Computed values

compound  space group  theory  formation energy [eV/atom]  observed
In2BiSe  P-3m1  r²SCAN+rVV10  -0.25  -
cesium perchlorate  #62  r²SCAN  -0.75  formation enthalpy -443.1 kJ/mol (298 K)
ScHBr2  #194  r²SCAN  -1.51  -
Ti3GeO8  #21  r²SCAN+U  -2.93  -
Li2CaSiO4  I-42m  r²SCAN  -2.92  -
chromium gallium carbide  #194  r²SCAN  -0.10  -
Hg3In2S6  #146  r²SCAN+rVV10  -0.44  -
NaSCN  Pnma  r²SCAN  -0.45  formation enthalpy -41.73 kcal/mol, or -0.4524 eV/atom (thiocyanate, 298 K)